Simulation summary

| formula | case | theory | remark | net charge on Ga from ground-state IAO population analysis [e] |
|---|---|---|---|---|
| Al0.25Ga0.75N(0001) with an overlayer of Al2O3 | Ga atom (bonded to 4 N at 1.86 to 2.00 Å; 1.9 Å from the defect's centre; 1.6 Å into the Al0.25Ga0.75N from the interface at the N face (000-1) of Al0.25Ga0.75N) at an N dangling bond (backed by three Ga) (charge -1; 1.0 Å into the Al0.25Ga0.75N from the interface at the N face (000-1) of Al0.25Ga0.75N) in a stack | HSE | one small model of the interface; the glass has partly ordered | 0.84 |